Calculated properties

TaS2, 2D slab
functional: rev-vdW-DF2
work function: 6.14 eV

TiZrSnSe6, 2D slab
functional: LDA
work function: 5.78 eV

CuClBr, 2D slab
functional: PBEsol
remark: doubtful
work function: 6.08 eV

CrNbS4, 2D slab
functional: PBE
work function: 5.92 eV

TiTe2, 2D slab
functional: PBE
work function: 4.83 eV

NbMoSe4, sheet
functional: PBE
work function: 5.48 eV

Nb3SnSe2S6, 2D slab, isotropic in-plane strain of +1.5%
functional: PBE
work function: 5.46 eV

GeZrBi2Br2, 2D slab
functional: vdW-DF-cx
work function: 4.42 eV

ordered Hf0.5Ti0.5SeTe, 2D slab
functional: PBEsol
remark: doubtful
work function: 4.92 eV

NbMoSe2Te2, 2D slab, isotropic in-plane strain of +1.5%
functional: LDA
remark: doubtful
work function: 5.15 eV

ordered Ti0.5Zr0.5BiBr, 2D slab
functional: PBE
work function: 4.31 eV

TaPBr, sheet
functional: rVV10
remark: doubtful
work function: 4.06 eV

FeI2, 2D slab, uniaxial ε = +1% along the shortest lattice translation
functional: PBEsol
work function: 4.88 eV

MoReS4, 2D slab, isotropic in-plane strain of +1.6%
functional: PBE
work function: 4.41 eV

HfMoS4, 2D slab, isotropic in-plane strain of +1.5%
functional: rev-vdW-DF2
work function: 6.39 eV

HfSnS2Se2, 2D slab, isotropic in-plane strain of -0.8%
functional: vdW-DF-C09
work function: 6.07 eV

LuNbS6, 2D slab, +3% in-plane uniaxial strain perpendicular to the shortest lattice vector
functional: WC
work function: 5.86 eV

HfPbPBr, 2D slab
functional: PBEsol
work function: 4.09 eV

SnCuO2, 2D slab, in-plane uniaxial ε = +2.4%, ⊥ shortest lattice translation, other dimensions kept constant
functional: PBE+D3(BJ)
remark: doubtful
work function: 5.21 eV

Si, 2D slab
functional: PBE
work function: 4.60 eV

VHfS2Se2, 2D slab, uniaxially strained by +2% along a shortest lattice vector, transverse dimensions unchanged
functional: PW91
remark: doubtful
work function: 5.48 eV

HgGeTe2, 2D slab
functional: LDA
remark: doubtful
work function: 5.20 eV

ordered WTiS0.5Te3.5, 2D slab
functional: LDA
work function: 5.06 eV

WTe2, 2D slab, lattice parameters set to SnTe2 values
functional: PBE
remark: doubtful
work function: 4.85 eV